Calculated properties

Y3GaC3 in Pmma; r2SCAN+rVV10; net moment 0.00 μB per atom
LuMn2Ga2C in P4/mmm; r2SCAN, for its lowest face; surface energy 1.47 J/m²; work function 3.26 eV
(110)-oriented RhAu7 surface in Fm-3m; r2SCAN+rVV10; work function 5.22 eV
UTc2Ni in I4/mmm; r²SCAN; volume 15.2 Å³ per atom
Hf3Tl in I4/mmm; r²SCAN; volume 21.8 Å³ per atom
wurtzite-derived Zn3MoN4; HSE06 with spin-orbit coupling where it matters, at 300 K; density-of-states mass of the electrons in HSE06 3.71 mₑ
Mg8Ga4TiO16 in P-1; HSE; calculated band gap 4.63 eV
(110)-oriented Nowotny–Juza LiZnAs surface; r²SCAN (remark: on (110), next to As, Li and Zn); energy of H2's fragments side by side in r2SCAN 0.38 eV
(01-12)-oriented PaSc3Ru3 surface in R3m; r²SCAN; surface energy 1.57 J/m²
Sr5Ge2N6 in C2/c, (11-2) surface; r²SCAN; surface energy 0.82 J/m²
Sr2LaGaO5 in Fmmm; an estimate of Ce³⁺'s light (r2SCAN+U ΔSCF and a learned potential's force constants); estimated Stokes shift of Ce³⁺ 0.52 eV; estimated width of each of Ce³⁺'s two emission bands at 300 K 292 meV
Heusler Ru2CrSn; r²SCAN; net moment 0.00 μB per atom
(131)-oriented GdTh5 surface in Cmmm; r²SCAN; surface energy 1.02 J/m²
MnCo5Al6 in P4/mmm; r2SCAN, from the Fermi surface; mean plasma frequency 3.79 eV
HfZr2Se6 in P-3m1; r²SCAN; electronic permittivity by r2SCAN 10.25
(221)-oriented GaAl3 surface in Pm-3m; r²SCAN; surface energy 0.85 J/m²
Co3Ga4 in R-3m; r²SCAN; calculated band gap 0.00 eV
La4PtO8 in C2/m; r2SCAN+U+rVV10; net moment 0.00 μB per atom
ZnO; r2SCAN, averaged at 300 K, over all directions; mean hole mass 1.88 mₑ [experimental value: hole mass 0.59 m_e (overall value)]
alacranite (As8S9), (010) surface plane; r2SCAN+rVV10; surface energy 0.21 J/m²
(10-10)-oriented C40 NbSi2 surface in P6422; r²SCAN; surface energy 2.27 J/m²
ScHf6N in C2/c, (001) surface; r²SCAN; surface energy 1.92 J/m²
Mg2HfZr2 in I4/mmm; RPA on RPBE's orbitals, for r2SCAN's lowest face; surface energy by the RPA 0.85 J/m²
(102)-oriented HgBeTe2 surface in I-42d; the study of adsorption in HSE06+D4 (starting from r2SCAN's structures); adsorption energy of O by HSE06+D4 0.62 eV; adsorption energy of S by HSE06+D4 0.16 eV; adsorption energy of O less that of S by HSE06+D4 0.459 eV